{"compound": "gaseous ZrCl2I", "system": "name: dichloroiodozirconium", "method": "binary-encounter-Bethe (BEB) theory on Hartree-Fock orbitals with an ωB97M-V threshold", "remark": "not checked against measurements; Hartree-Fock's electronic state may differ from DFT's", "total electron-impact ionization cross section at 50 eV [Å²]": 14.8, "total electron-impact ionization cross section at 70 eV [Å²]": 15.1, "total electron-impact ionization cross section at 100 eV [Å²]": 14.3, "total electron-impact ionization cross section at 200 eV [Å²]": 10.8, "total electron-impact ionization cross section at 500 eV [Å²]": 6.14, "total electron-impact ionization cross section at 1000 eV [Å²]": 3.67}
{"compound": "gaseous SiMe2(OiPr)", "system": "name: isopropoxodimethylsilicon", "method": "binary-encounter-Bethe (BEB) theory on Hartree-Fock orbitals with an ωB97M-V threshold", "remark": "not checked against measurements", "total electron-impact ionization cross section at 50 eV [Å²]": 17.1, "total electron-impact ionization cross section at 70 eV [Å²]": 18.2, "total electron-impact ionization cross section at 100 eV [Å²]": 17.8, "total electron-impact ionization cross section at 200 eV [Å²]": 14.1, "total electron-impact ionization cross section at 500 eV [Å²]": 8.26, "total electron-impact ionization cross section at 1000 eV [Å²]": 5.00}
{"compound": "gaseous FeCpEt(CO)", "system": "name: carbonyl(cyclopentadienyl)(ethyl)iron", "method": "binary-encounter-Bethe (BEB) theory on Hartree-Fock orbitals with an ωB97M-V threshold", "remark": "not checked against measurements; Hartree-Fock's electronic state may differ from DFT's; a ground state's spin is unsure", "total electron-impact ionization cross section at 50 eV [Å²]": 19.8, "total electron-impact ionization cross section at 70 eV [Å²]": 21.4, "total electron-impact ionization cross section at 100 eV [Å²]": 21.4, "total electron-impact ionization cross section at 200 eV [Å²]": 17.8, "total electron-impact ionization cross section at 500 eV [Å²]": 10.9, "total electron-impact ionization cross section at 1000 eV [Å²]": 6.71}
{"compound": "gaseous Ta(NEtMe)", "system": "name: (ethylmethylamido)tantalum", "method": "binary-encounter-Bethe (BEB) theory on Hartree-Fock orbitals with an ωB97M-V threshold", "remark": "not checked against measurements; its ionization threshold is unsure; Hartree-Fock's electronic state may differ from DFT's", "total electron-impact ionization cross section at 50 eV [Å²]": 16.1, "total electron-impact ionization cross section at 70 eV [Å²]": 16.6, "total electron-impact ionization cross section at 100 eV [Å²]": 15.8, "total electron-impact ionization cross section at 200 eV [Å²]": 12.2, "total electron-impact ionization cross section at 500 eV [Å²]": 7.09, "total electron-impact ionization cross section at 1000 eV [Å²]": 4.28}
{"compound": "gaseous MoCpCl", "system": "name: chloro(cyclopentadienyl)molybdenum", "method": "binary-encounter-Bethe (BEB) theory on Hartree-Fock orbitals with an ωB97M-V threshold", "remark": "not checked against measurements; Hartree-Fock's electronic state may differ from DFT's", "total electron-impact ionization cross section at 50 eV [Å²]": 18.0, "total electron-impact ionization cross section at 70 eV [Å²]": 18.9, "total electron-impact ionization cross section at 100 eV [Å²]": 18.3, "total electron-impact ionization cross section at 200 eV [Å²]": 14.4, "total electron-impact ionization cross section at 500 eV [Å²]": 8.44, "total electron-impact ionization cross section at 1000 eV [Å²]": 5.11}
{"compound": "gaseous Ag(CO)", "system": "name: carbonylsilver", "method": "binary-encounter-Bethe (BEB) theory on Hartree-Fock orbitals with an ωB97M-V threshold", "remark": "not checked against measurements; Hartree-Fock's electronic state may differ from DFT's", "total electron-impact ionization cross section at 50 eV [Å²]": 7.27, "total electron-impact ionization cross section at 70 eV [Å²]": 7.76, "total electron-impact ionization cross section at 100 eV [Å²]": 7.74, "total electron-impact ionization cross section at 200 eV [Å²]": 6.55, "total electron-impact ionization cross section at 500 eV [Å²]": 4.12, "total electron-impact ionization cross section at 1000 eV [Å²]": 2.58}
{"compound": "gaseous PtMe2(cod)", "system": "name: (1,5-cyclooctadiene)dimethylplatinum", "method": "binary-encounter-Bethe (BEB) theory on Hartree-Fock orbitals with an ωB97M-V threshold", "remark": "not checked against measurements; Hartree-Fock's electronic state may differ from DFT's", "total electron-impact ionization cross section at 50 eV [Å²]": 29.3, "total electron-impact ionization cross section at 70 eV [Å²]": 31.1, "total electron-impact ionization cross section at 100 eV [Å²]": 30.3, "total electron-impact ionization cross section at 200 eV [Å²]": 24.1, "total electron-impact ionization cross section at 500 eV [Å²]": 14.2, "total electron-impact ionization cross section at 1000 eV [Å²]": 8.62}
{"compound": "gaseous TaBr", "system": "name: tantalum monobromide", "method": "binary-encounter-Bethe (BEB) theory on Hartree-Fock orbitals with an ωB97M-V threshold", "remark": "not checked against measurements; its ionization threshold is unsure; Hartree-Fock's electronic state may differ from DFT's; a ground state's spin is unsure", "total electron-impact ionization cross section at 50 eV [Å²]": 9.52, "total electron-impact ionization cross section at 70 eV [Å²]": 9.43, "total electron-impact ionization cross section at 100 eV [Å²]": 8.74, "total electron-impact ionization cross section at 200 eV [Å²]": 6.53, "total electron-impact ionization cross section at 500 eV [Å²]": 3.68, "total electron-impact ionization cross section at 1000 eV [Å²]": 2.20}
{"compound": "gaseous Hf(OiPr)2", "system": "name: diisopropoxohafnium", "method": "binary-encounter-Bethe (BEB) theory on Hartree-Fock orbitals with an ωB97M-V threshold", "remark": "not checked against measurements; Hartree-Fock's electronic state may differ from DFT's", "total electron-impact ionization cross section at 50 eV [Å²]": 22.1, "total electron-impact ionization cross section at 70 eV [Å²]": 23.4, "total electron-impact ionization cross section at 100 eV [Å²]": 22.9, "total electron-impact ionization cross section at 200 eV [Å²]": 18.3, "total electron-impact ionization cross section at 500 eV [Å²]": 10.8, "total electron-impact ionization cross section at 1000 eV [Å²]": 6.58}
{"compound": "gaseous Rh(NH2)3", "system": "name: triamidorhodium", "method": "binary-encounter-Bethe (BEB) theory on Hartree-Fock orbitals with an ωB97M-V threshold", "remark": "not checked against measurements; Hartree-Fock's electronic state may differ from DFT's", "total electron-impact ionization cross section at 50 eV [Å²]": 13.2, "total electron-impact ionization cross section at 70 eV [Å²]": 14.0, "total electron-impact ionization cross section at 100 eV [Å²]": 13.7, "total electron-impact ionization cross section at 200 eV [Å²]": 11.2, "total electron-impact ionization cross section at 500 eV [Å²]": 6.76, "total electron-impact ionization cross section at 1000 eV [Å²]": 4.14}
{"compound": "gaseous Rh(acac)", "system": "name: (acetylacetonato)rhodium", "method": "binary-encounter-Bethe (BEB) theory on Hartree-Fock orbitals with an ωB97M-V threshold", "remark": "not checked against measurements; Hartree-Fock's electronic state may differ from DFT's; a ground state's spin is unsure; spin-contaminated", "total electron-impact ionization cross section at 50 eV [Å²]": 19.0, "total electron-impact ionization cross section at 70 eV [Å²]": 20.5, "total electron-impact ionization cross section at 100 eV [Å²]": 20.3, "total electron-impact ionization cross section at 200 eV [Å²]": 16.7, "total electron-impact ionization cross section at 500 eV [Å²]": 10.1, "total electron-impact ionization cross section at 1000 eV [Å²]": 6.21}
{"compound": "gaseous RuCpMe(CO)", "system": "name: carbonyl(cyclopentadienyl)(methyl)ruthenium", "method": "binary-encounter-Bethe (BEB) theory on Hartree-Fock orbitals with an ωB97M-V threshold", "remark": "not checked against measurements; Hartree-Fock's electronic state may differ from DFT's", "total electron-impact ionization cross section at 50 eV [Å²]": 20.0, "total electron-impact ionization cross section at 70 eV [Å²]": 21.4, "total electron-impact ionization cross section at 100 eV [Å²]": 21.1, "total electron-impact ionization cross section at 200 eV [Å²]": 17.1, "total electron-impact ionization cross section at 500 eV [Å²]": 10.2, "total electron-impact ionization cross section at 1000 eV [Å²]": 6.23}
{"compound": "gaseous ZrCl2(OtBu)", "system": "name: (tert-butoxo)dichlorozirconium", "method": "binary-encounter-Bethe (BEB) theory on Hartree-Fock orbitals with an ωB97M-V threshold", "remark": "not checked against measurements; Hartree-Fock's electronic state may differ from DFT's", "total electron-impact ionization cross section at 50 eV [Å²]": 20.2, "total electron-impact ionization cross section at 70 eV [Å²]": 21.5, "total electron-impact ionization cross section at 100 eV [Å²]": 21.1, "total electron-impact ionization cross section at 200 eV [Å²]": 16.8, "total electron-impact ionization cross section at 500 eV [Å²]": 9.90, "total electron-impact ionization cross section at 1000 eV [Å²]": 6.01}
{"compound": "gaseous Cu(acac)(PH3)", "system": "name: (acetylacetonato)(phosphine)copper", "method": "binary-encounter-Bethe (BEB) theory on Hartree-Fock orbitals with an ωB97M-V threshold", "remark": "not checked against measurements; its ionization threshold is unsure; Hartree-Fock's electronic state may differ from DFT's", "total electron-impact ionization cross section at 50 eV [Å²]": 18.3, "total electron-impact ionization cross section at 70 eV [Å²]": 20.2, "total electron-impact ionization cross section at 100 eV [Å²]": 20.4, "total electron-impact ionization cross section at 200 eV [Å²]": 17.5, "total electron-impact ionization cross section at 500 eV [Å²]": 11.0, "total electron-impact ionization cross section at 1000 eV [Å²]": 6.94}
{"compound": "gaseous MoCp(OMe)2", "system": "name: (cyclopentadienyl)dimethoxomolybdenum", "method": "binary-encounter-Bethe (BEB) theory on Hartree-Fock orbitals with an ωB97M-V threshold", "remark": "not checked against measurements; its ionization threshold is unsure; Hartree-Fock's electronic state may differ from DFT's", "total electron-impact ionization cross section at 50 eV [Å²]": 22.4, "total electron-impact ionization cross section at 70 eV [Å²]": 24.1, "total electron-impact ionization cross section at 100 eV [Å²]": 23.8, "total electron-impact ionization cross section at 200 eV [Å²]": 19.3, "total electron-impact ionization cross section at 500 eV [Å²]": 11.5, "total electron-impact ionization cross section at 1000 eV [Å²]": 7.03}
{"compound": "gaseous Mo(NtBu)2(NMe2)", "system": "name: bis(tert-butylimido)(dimethylamido)molybdenum", "method": "binary-encounter-Bethe (BEB) theory on Hartree-Fock orbitals with an ωB97M-V threshold", "remark": "not checked against measurements; Hartree-Fock's electronic state may differ from DFT's", "total electron-impact ionization cross section at 50 eV [Å²]": 34.3, "total electron-impact ionization cross section at 70 eV [Å²]": 36.6, "total electron-impact ionization cross section at 100 eV [Å²]": 35.9, "total electron-impact ionization cross section at 200 eV [Å²]": 28.8, "total electron-impact ionization cross section at 500 eV [Å²]": 17.0, "total electron-impact ionization cross section at 1000 eV [Å²]": 10.3}